Computed values

compound & symmetry & functional & G_VRH [GPa] & isotropic Young's modulus in the Voigt–Reuss–Hill (VRH) scheme [GPa] & elastic stiffness c11 [GPa] & elastic stiffness c12 [GPa] & elastic stiffness c44 [GPa] & ν_VRH \\
\hline
Na-Cu compound NaCu2 & Fd-3m & PET-MAD-S 1.6 (machine-learned potential) & 35.56 & 90.39 & 107.3 & 44.90 & 38.80 & 0.271 \\